{"compound": "LuMoGe", "space_group": "#63", "method": "r2SCAN meta-GGA", "total magnetic moment per atom [μB/atom]": 0.00}
{"compound": "PtIn2Te5", "space_group": "P-3", "method": "r²SCAN+rVV10", "total magnetic moment per atom [μB/atom]": 0.00}